Formula, Method, Remark, Stretched Hf-N bond length in the TS geometry (bond breaking) [Å], Length of the forming N-H bond in the transition state [Å], Modulus of the imaginary harmonic frequency of the transition structure on a rigid slab [cm-1], net atomic Bader charges summed over the adsorbate in the transition state [e], Zero-point vibrational energy correction to the forward reaction barrier [eV]
the reaction Hf(N(CH3)2)2* + H* → Hf(N(CH3)2)* + HN(CH3)2* on Hf/N-terminated HfN(100), rev-vdW-DF2, "the saddle is only one stage's, and another may be higher; a much lower path may exist; DFT didn't follow the whole path", 2.23, 1.41, 1374, 0.14, -0.01